Computed values

[LAK on r2SCAN geometries] amorphous In-Ga oxide (In:Ga = 1:1), In atom (neighbours O at 2.11, 2.12, 2.24, 2.25, 2.25, 2.41 and 2.52 Å; nearest metal Ga at 3.01 Å; 4.79 Å from the defect) at an O vacancy (charge +1; the missing O was bonded to 3 In and 1 Ga; nearest metals In at 2.1 Å, In at 2.2 Å, In at 2.5 Å, Ga at 3.2 Å and Ga at 3.2 Å) (remark: not checked against measurements; a learned potential made the glass; the isotropic part lacks core polarization; this form is never the stable one in HSE06): isotropic hyperfine parameter a for In-115 = 124 MHz, ¹¹⁵In A-tensor principal value (smallest by absolute value) = 121 MHz, ¹¹⁵In hyperfine coupling tensor principal component (intermediate in magnitude) = 121 MHz, largest-magnitude principal value of the ¹¹⁵In hyperfine tensor = 129 MHz
[LAK on r2SCAN geometries] amorphous In-Ga-Zn-O (In:Ga:Zn = 2:1:3), In atom (neighbours O at 2.05, 2.06, 2.11, 2.23 and 2.63 Å; nearest metal In at 3.30 Å; 7.67 Å from the defect) at an O vacancy holding one H (charge 0; as H on metal; the missing O was bonded to 3 In and 1 Zn; nearest metals In at 2.0 Å, In at 2.1 Å, Zn at 2.4 Å, Zn at 3.2 Å and Zn at 3.2 Å) (remark: not checked against measurements; a learned potential made the glass; it may ionize in a larger cell; the isotropic part lacks core polarization; this form is never the stable one in HSE06): isotropic hyperfine parameter a for In-115 = 70.0 MHz, ¹¹⁵In A-tensor principal value (smallest by absolute value) = 69.0 MHz, ¹¹⁵In hyperfine coupling tensor principal component (intermediate in magnitude) = 69.0 MHz, largest-magnitude principal value of the ¹¹⁵In hyperfine tensor = 72.0 MHz
[DFT (r2SCAN)] a-In-Zn-O (cation ratio In:Zn = 1:3), In atom (neighbours O at 2.11, 2.14, 2.16, 2.17 and 2.30 Å; nearest metal Zn at 3.02 Å; 2.6 Å from the defect) at an O vacancy (charge +1; the missing O was bonded to 1 In and 3 Zn; nearest metals Zn at 1.9 Å, Zn at 2.0 Å, Zn at 2.4 Å, In at 2.6 Å and Zn at 3.1 Å) (remark: not checked against measurements; a learned potential made the glass; it may ionize in a larger cell; this method's Ga and In couplings were 30 to 70% too small in two measured radicals; the isotropic part lacks core polarization; this form is never the stable one in HSE06): isotropic hyperfine parameter a for In-115 = 140 MHz, ¹¹⁵In A-tensor principal value (smallest by absolute value) = 136 MHz, ¹¹⁵In hyperfine coupling tensor principal component (intermediate in magnitude) = 137 MHz, largest-magnitude principal value of the ¹¹⁵In hyperfine tensor = 146 MHz
[LAK on r2SCAN geometries] low-density amorphous InGaZnO4 (4.75 g/cm³), In atom (neighbours O at 2.04, 2.06, 2.20 and 2.25 Å; nearest metal In at 3.26 Å; 2.31 Å from the defect) with the most spin in its sphere at an O vacancy (charge +1; the missing O was bonded to 3 In; nearest metals In at 2.1 Å, In at 2.3 Å, In at 2.5 Å, Ga at 3.2 Å and Zn at 3.6 Å) (remark: not checked against measurements; a learned potential made the glass; it may ionize in a larger cell; the isotropic part lacks core polarization; this form is never the stable one in HSE06): isotropic hyperfine parameter a for In-115 = 1400 MHz, ¹¹⁵In A-tensor principal value (smallest by absolute value) = 1385 MHz, ¹¹⁵In hyperfine coupling tensor principal component (intermediate in magnitude) = 1389 MHz, largest-magnitude principal value of the ¹¹⁵In hyperfine tensor = 1427 MHz